Calculated properties

Calculations on the hafnium-lithium pair (Hf_Al–Li_Al) in AlN (charge +1, spin 1, about Cs symmetry, nucleus: Al with 4 N at 1.87 to 1.91 Å, 1.91 Å from the atom with the most spin, mean of 2 alike) with DD-PBE0 on HSE06 geometries (remark: the isotropic part lacks core polarization) yield an isotropic ²⁷Al hyperfine coupling a of -12.1 MHz and an axial ²⁷Al hyperfine coupling b (A∥ = a + 2b) of 0.77 MHz.